DFT results

r²SCAN predicts that AuCu2Si in Pmmm, orthorhombic has an energy width ΔE of the hyperbolic window of 0.00 eV and a ⟨ε_2^inter⟩ (800–2500 nm) of 45.
HSE06 gives Gd4B4O11F2 in C2/c, monoclinic a calculated direct gap E_g^dir of 7.22 eV.
r²SCAN gives Sn3InRh4La2 in P-4m2, tetragonal an interband part of Im ε(ω) at a photon energy of 3 eV of 8.4 and an interband part of Im ε(ω) at a photon energy of 5 eV of 6.3.
r2SCAN+U predicts that WInNaF6 in P-31c, trigonal has an average QTAIM charge of Na of 0.91 e, an average QTAIM charge of In of 0.99 e, an average QTAIM charge of W of 2.73 e and an average QTAIM charge of F of -0.77 e.
r²SCAN gives IrFe3Zr2 in R-3m, rhombohedral a plasma frequency of 3.55 eV, an rms band velocity at the Fermi level of 3.32 ×10⁵ m/s, a resistivity–mean free path product (ρλ) of 13.6 ×10⁻¹⁶ Ω m², a minimum plasma frequency of 3.54 eV, a largest intraband plasma frequency of 3.56 eV and a ρ × λ (best axis) of 13.2 ×10⁻¹⁶ Ω m².
r2SCAN+rVV10 predicts that SnPaCs2Te4 in P2/m, monoclinic has a Pa spin moment magnitude (with SOC) of 0.89 μB and a net spin magnetic moment including spin–orbit interaction of 0.93 μB per formula unit.
HSE06 gives AcMg3Cs2F12 in R-3m, rhombohedral a calculated single-spin-channel band gap of 9.53 eV.
r2SCAN+U predicts that Bi5FeTi3O15 in Cm has an electron DOS mass m_de of 2.1 m0, a CB effective density of states at 300 K of 7.5e+19 per cm³, a spacing of the two lowest conduction bands in the spin channel of the CBM of 0.06 eV, an effective hole mass of 1.1 m0, a m*_DOS,h of 1.4 m0 and an effective density of states at the valence band edge at 300 K of 4e+19 per cm³.
r²SCAN gives CuIr2Ru in P4/mmm, tetragonal a nearest-neighbour bond length d(Ir–Cu) of 2.64 Å and a nearest-neighbour bond length d(Ru–Ir) of 2.66 Å.
r²SCAN gives Sn2Pt2Ce in P4/nmm, tetragonal a nearest-neighbour bond length d(Pt–Sn) of 2.60 Å and a nearest-neighbour bond length d(Ce–Pt) of 3.45 Å.
r²SCAN predicts that NiMn2Si in F-43m, cubic has a real relative permittivity (n² − k²) at 633 nm of 7.3 and an imaginary permittivity ε″ at 633 nm of 13.
r²SCAN predicts that In3IrLa4 in P4/mmm, tetragonal has a shear modulus μ of 19.8 GPa, a tensile modulus of 52.9 GPa, a Poisson ratio of 0.34, a mass density of 7.88 g/cm3, an incompressibility K of 53.7 GPa and an A_U of 0.61.
r2SCAN + spin-orbit coupling gives chlorapatite (Ca5P3O12Cl) in P63/m, hexagonal a valence-band spin splitting of 0.00 meV, a VB spin-splitting coefficient α of 0.00 eV Å, a spin-orbit-induced spin splitting in the conduction band of 0.00 meV and a spin-splitting coefficient α_CB of 0.00 eV Å.
HSE06 gives ZnCdLiF6 in P42nm, tetragonal a calculated single-spin-channel band gap of 7.18 eV.
r2SCAN+rVV10 gives Rb5OIBr2 in Immm a nearest-neighbour bond length d(Rb–O) of 2.68 Å, a nearest-neighbour bond length d(Rb–Br) of 3.38 Å and a nearest-neighbour bond length d(Rb–I) of 3.92 Å.
r²SCAN predicts that AuPtSr in Imma, orthorhombic has a plasma frequency of 3.52 eV, an rms band velocity at the Fermi level of 6.47 ×10⁵ m/s, a resistivity–mean free path product (ρλ) of 27.0 ×10⁻¹⁶ Ω m², a minimum plasma frequency of 3.29 eV, a largest intraband plasma frequency of 3.72 eV and a ρ × λ (best axis) of 25.0 ×10⁻¹⁶ Ω m².